TaZrHf2Se8 in Pm, monoclinic, sheet, N = 2 layers; HSE06+D3(BJ); density of states N(E) averaged over approximately EF ± 0.2 eV 0.195 states/eV per atom
Mo4W4Ta in I4/mmm, tetragonal; HSE12s; density of states N(E) averaged over approximately EF ± 0.2 eV 0.363 states/eV per atom